compound & method & ΔEv (film relative to the substrate) [eV] & ΔEc (film relative to the substrate) [eV] \\
\hline
Pm-3m BaSnO3(110) on P213 ZrOS(110) & r2SCAN+rVV10 with HSE06 band edges & -1.51 & -2.41 \\